First-principles data

short-circuited Mo(110)/Hf₀.₅Zr₀.₅O₂(001)/Mo(110) capacitor with a polar Pca2_1 film, 8 cation planes thick, ordered alloy, bcc Mo strained to fit the film, abrupt single-domain model, polarization counted from cubic fluorite, with Zr in place of all the outermost cations at its top interface
functional: LDA on r²SCAN+rVV10 geometries
remark: not checked against measurements
difference between the polarities in the two interfaces' mean electron barrier (polarized up minus down): 0.24 eV
energy difference between the polarities (polarized up minus down): -0.02 J/m²

metal-ferroelectric-metal stack of (111)-oriented Pca2_1 Hf₀.₅Zr₀.₅O₂ and Pt(111) electrodes at zero bias, 6 cation planes thick, ordered alloy, fcc Pt strained to fit the film, abrupt single-domain model, polarization counted from cubic fluorite, with W in place of all the outermost cations and 1 O added for each outermost cation at its top interface
functional: LDA on r²SCAN+rVV10 geometries
remark: not checked against measurements; an electrode reconstructed; sensitive to spin
difference between the polarities in the two interfaces' mean electron barrier (polarized up minus down): -0.18 eV

a shorted capacitor of polar (Pca21) ZrO2 (001) between Mo(110) electrodes, 8 cation planes thick, bcc Mo strained to fit the film, abrupt single-domain model, polarization counted from cubic fluorite, with 1/2 O removed and 1/2 F added for each outermost cation at its top interface
functional: RPBE on r²SCAN+rVV10 geometries
remark: not checked against measurements
difference between the polarities in the two interfaces' mean electron barrier (polarized up minus down): 0.12 eV
energy difference between the polarities (polarized up minus down): -0.13 J/m²

short-circuited Ru(0001)/Hf₀.₅Zr₀.₅O₂(111)/Ru(0001) capacitor with a polar Pca2_1 film, 6 cation planes thick, ordered alloy, hcp Ru strained to fit the film, abrupt single-domain model, polarization counted from cubic fluorite, with Zr in place of all the outermost cations at its top interface
functional: r²SCAN+rVV10
remark: not checked against measurements
difference between the polarities in the two interfaces' mean electron barrier (polarized up minus down): 0.04 eV
energy difference between the polarities (polarized up minus down): -0.03 J/m²
voltage on the top electrode that makes both polarities equally stable (to first order): 0.05 V